DFT results

RPBE gives Fe2Pt4CuNi (space group P4/mmm) (1 + 1 superlattice) (remark: not the ground state) a density of states within about 0.4 eV of the Fermi level of 0.829 states/eV per atom, a spin polarisation near the Fermi level of -51.95 % and a largest spin moment on one atom of 3.168 μB.